Simulation summary

- AlGaInSbP₄ (space group Pm): hybrid DFT (HSE06) average volume per atom 23.2 Å³ per atom
- SnGe₄C (space group I4̄m2), at 3 GPa: hybrid DFT (HSE06) average volume per atom 19.8 Å³ per atom
- Sn₂In₂Ag (space group Fmm2): SOGGA average volume per atom 23.3 Å³ per atom
- Cu₂V (space group Cmcm): DFT (PBEsol) average volume per atom 11.9 Å³ per atom
- CdMnTe2 (space group Pmm2): hybrid DFT (HSE06) (remark: not the ground state) average volume per atom 34.1 Å³ per atom
- GaIn₂Y₂N₅ (space group R3̄m): MS-PBEl average volume per atom 12.9 Å³ per atom
- Hg₅CdTe₆ (space group P3m1), -1.6% uniaxial strain along [0001]: CHGNet 0.3.0 (machine-learned potential) average volume per atom 36.8 Å³ per atom
- AgCo₂MnN (space group P4/mmm): PET-OMat-S (machine-learned potential) average volume per atom 11.6 Å³ per atom
- In8P3As4Sb (space group Pm): hybrid DFT (HSE06) average volume per atom 28.2 Å³ per atom
- La2OTe2 (space group Ibam): DFT (r2SCAN) average volume per atom 28.5 Å³ per atom
- Cd3HgSb4As4 (space group R3m), +3% biaxial strain in the (0001) plane: CHGNet 0.3.0 (machine-learned potential) (remark: doubtful: it relaxed to a cell whose proportions differ from the given one's by over 8%) average volume per atom 28.2 Å³ per atom
- Rh3Zn (space group P4/mmm): HSE12 average volume per atom 13.5 Å³ per atom